| crystal | space group | theory | result |
|---|---|---|---|
| Y3Ru2Ge2 | Pbcm, #57 | r2SCAN meta-GGA | electron occupation of the 4p subshell per germanium atom 3.0; DOS-weighted average of E − EF over occupied Ge 4p states -2.85 eV |
| Sc3MgN | Pm, #6 | r2SCAN meta-GGA | electron occupation of the 3d subshell per scandium atom 1.8; DOS-weighted average of E − EF over occupied Sc 3d states -1.58 eV; electron occupation of the 2p subshell per nitrogen atom 4.2; DOS-weighted average of E − EF over occupied N 2p states -4.28 eV |
| Ca2RhIr3Ge4 | P-4m2, #115 | r2SCAN meta-GGA | electron occupation of the 4p subshell per germanium atom 2.9; DOS-weighted average of E − EF over occupied Ge 4p states -4.06 eV |
| Ag3ClF5 | C2/m, #12 | r2SCAN meta-GGA | electron occupation of the 4d subshell per silver atom 9.4; DOS-weighted average of E − EF over occupied Ag 4d states -2.83 eV; electron occupation of the 3p subshell per chlorine atom 5.4; DOS-weighted average of E − EF over occupied Cl 3p states -3.19 eV; electron occupation of the 2p subshell per fluorine atom 5.6; DOS-weighted average of E − EF over occupied F 2p states -3.55 eV |
| ZrNi15Sb4 | P4/mmm | r2SCAN meta-GGA | electron occupation of the 4d subshell per zirconium atom 3.2; DOS-weighted average of E − EF over occupied Zr 4d states -3.31 eV; electron occupation of the 3d subshell per nickel atom 8.9; DOS-weighted average of E − EF over occupied Ni 3d states -2.09 eV; electron occupation of the 5s subshell per antimony atom 1.6; DOS-weighted average of E − EF over occupied Sb 5s states -11.12 eV |
| Ba2Au2Bi3 | C2/m, #12 | r2SCAN+rVV10 | electron occupation of the 5p subshell per barium atom 6.0; DOS-weighted average of E − EF over occupied Ba 5p states -13.81 eV; electron occupation of the 5d subshell per gold atom 9.8; DOS-weighted average of E − EF over occupied Au 5d states -4.31 eV; electron occupation of the 6s subshell per bismuth atom 1.9; DOS-weighted average of E − EF over occupied Bi 6s states -10.86 eV |
| Eu2CdP2 | Cmc21 | r2SCAN+rVV10 | electron occupation of the 5d subshell per europium atom 1.6; electron occupation of the 4f subshell per europium atom 6.9; DOS-weighted average of E − EF over occupied Eu 4f states -0.35 eV; electron occupation of the 4d subshell per cadmium atom 9.9; DOS-weighted average of E − EF over occupied Cd 4d states -9.81 eV; electron occupation of the 3p subshell per phosphorus atom 4.0 |
| vanadium tetraphosphide | C2/c, #15 | r2SCAN meta-GGA | electron occupation of the 3d subshell per vanadium atom 4.0; occupied V 3d band centre relative to the VBM -1.75 eV; electron occupation of the 3p subshell per phosphorus atom 3.5; occupied P 3p band centre relative to the VBM -4.72 eV |
| Sr2Pd4AuBi3 | P-4m2 | r2SCAN+rVV10 | electron occupation of the 6p subshell per bismuth atom 3.7; DOS-weighted average of E − EF over occupied Bi 6p states -3.06 eV |
| Ba2PdCu | P21/m, #11 | r2SCAN meta-GGA | electron occupation of the 5p subshell per barium atom 6.0; DOS-weighted average of E − EF over occupied Ba 5p states -14.27 eV; electron occupation of the 4d subshell per palladium atom 9.7; DOS-weighted average of E − EF over occupied Pd 4d states -2.83 eV; electron occupation of the 3d subshell per copper atom 9.9; DOS-weighted average of E − EF over occupied Cu 3d states -2.77 eV |
| Rb2KYF6 | P21/c, #14 | r2SCAN meta-GGA | electron occupation of the 4p subshell per rubidium atom 6.0; occupied Rb 4p band centre relative to the VBM -6.74 eV; electron occupation of the 3p subshell per potassium atom 6.0; occupied K 3p band centre relative to the VBM -8.92 eV; electron occupation of the 4d subshell per yttrium atom 1.0; occupied Y 4d band centre relative to the VBM -1.13 eV |
| TiNb2Te4Se2 | R3m, #160 | r2SCAN+rVV10 | electron occupation of the 3d subshell per titanium atom 2.6; DOS-weighted average of E − EF over occupied Ti 3d states -2.62 eV; electron occupation of the 4d subshell per niobium atom 4.3; DOS-weighted average of E − EF over occupied Nb 4d states -2.27 eV; electron occupation of the 5s subshell per tellurium atom 1.8; DOS-weighted average of E − EF over occupied Te 5s states -11.06 eV |
| Y3FeIn3Ge2 | P-62m, #189 | r2SCAN meta-GGA | electron occupation of the 5p subshell per indium atom 2.2; DOS-weighted average of E − EF over occupied In 5p states -3.27 eV; electron occupation of the 4s subshell per germanium atom 1.3; DOS-weighted average of E − EF over occupied Ge 4s states -8.84 eV; electron occupation of the 4p subshell per germanium atom 3.1; DOS-weighted average of E − EF over occupied Ge 4p states -2.77 eV |
| Na3LiZr2S6 | C2/m, #12 | r2SCAN meta-GGA | electron occupation of the 4d subshell per zirconium atom 2.5; electron occupation of the 3p subshell per sulfur atom 4.9; occupied S 3p band centre relative to the VBM -1.87 eV |
| tetragonal lanthanum dicarbide | - | r2SCAN meta-GGA | electron occupation of the 5d subshell per lanthanum atom 1.7; DOS-weighted average of E − EF over occupied La 5d states -3.64 eV; electron occupation of the 4f subshell per lanthanum atom 0.2; DOS-weighted average of E − EF over occupied La 4f states -2.72 eV; electron occupation of the 2p subshell per carbon atom 3.0; DOS-weighted average of E − EF over occupied C 2p states -4.46 eV |
| Y2AlSn2 | P4/mbm, #127 | r2SCAN meta-GGA | electron occupation of the 4d subshell per yttrium atom 2.2; DOS-weighted average of E − EF over occupied Y 4d states -2.30 eV; electron occupation of the 3p subshell per aluminum atom 2.2; DOS-weighted average of E − EF over occupied Al 3p states -3.40 eV; electron occupation of the 5s subshell per tin atom 1.3; DOS-weighted average of E − EF over occupied Sn 5s states -8.25 eV |
| KMnSb | P4/nmm | r2SCAN+rVV10 | electron occupation of the 5p subshell per antimony atom 4.6; occupied Sb 5p band centre relative to the VBM -1.94 eV |
| SmRh2B2C | I4/mmm, #139 | r2SCAN meta-GGA | electron occupation of the 5d subshell per samarium atom 1.8; DOS-weighted average of E − EF over occupied Sm 5d states -3.08 eV; electron occupation of the 4d subshell per rhodium atom 8.2; DOS-weighted average of E − EF over occupied Rh 4d states -2.60 eV; electron occupation of the 2p subshell per boron atom 2.4; DOS-weighted average of E − EF over occupied B 2p states -4.44 eV |
| CaMn4P12 | Im-3 | r2SCAN meta-GGA | electron occupation of the 3d subshell per manganese atom 5.9; DOS-weighted average of E − EF over occupied Mn 3d states -2.51 eV; electron occupation of the 3p subshell per phosphorus atom 3.5; DOS-weighted average of E − EF over occupied P 3p states -4.37 eV |
| NaBaAgSnSe4 | I-4, #82 | r2SCAN+rVV10 | electron occupation of the 4d subshell per silver atom 9.8; occupied Ag 4d band centre relative to the VBM -3.56 eV; electron occupation of the 5p subshell per barium atom 6.0; occupied Ba 5p band centre relative to the VBM -13.29 eV; electron occupation of the 5s subshell per tin atom 1.2; occupied Sn 5s band centre relative to the VBM -8.48 eV |
| Y3CuGeS7 | P63, #173 | r2SCAN meta-GGA | electron occupation of the 4d subshell per yttrium atom 1.7; electron occupation of the 3d subshell per copper atom 9.7; occupied Cu 3d band centre relative to the VBM -1.77 eV; electron occupation of the 4s subshell per germanium atom 1.2; occupied Ge 4s band centre relative to the VBM -10.38 eV; electron occupation of the 4p subshell per germanium atom 2.2 |
| YNi4Sn12 | Im-3 | r2SCAN meta-GGA | electron occupation of the 4d subshell per yttrium atom 2.1; DOS-weighted average of E − EF over occupied Y 4d states -2.43 eV; electron occupation of the 3d subshell per nickel atom 8.9; DOS-weighted average of E − EF over occupied Ni 3d states -2.18 eV; electron occupation of the 5s subshell per tin atom 1.5; DOS-weighted average of E − EF over occupied Sn 5s states -7.15 eV |
| MgThSe3 | Cmcm, #63 | r2SCAN meta-GGA | electron occupation of the 6d subshell per thorium atom 2.3; electron occupation of the 5f subshell per thorium atom 0.6; occupied Th 5f band centre relative to the VBM -1.98 eV; electron occupation of the 4p subshell per selenium atom 4.8; occupied Se 4p band centre relative to the VBM -2.63 eV |
| Pt2Al | Pnma, #62 | r2SCAN meta-GGA | electron occupation of the 5d subshell per platinum atom 9.1; DOS-weighted average of E − EF over occupied Pt 5d states -3.70 eV; electron occupation of the 3p subshell per aluminum atom 2.2; DOS-weighted average of E − EF over occupied Al 3p states -4.89 eV |